Simulation summary

When tricarbonyl(trimethylenemethane)ruthenium adsorbed on a full inhibitor layer of (3-aminopropyl)triethoxysilane (bound by APTES + H* → SiC7H18NO2* + C2H6O; 1.4 per nm²), less one molecule per cell, on amorphous SiO$_{2}$ with 4.1 OH/nm² (1.45 nm² of surface per supercell) is calculated with r²SCAN+rVV10 (remark: not checked against measurements; one patch of a glass that a learned potential made; the slab has a lower form), the molecular adsorption energy (negative if bound) is -0.79 eV. We ran ωB97M-V//ωB97X-D3(BJ) on the gas-phase dissociation AlH2(NEt2)⁺ → AlH2 + NEt2⁺ (rearranged) (remark: not checked against measurements) and found that its dissociation energy (T = 0 K) is 1.24 eV.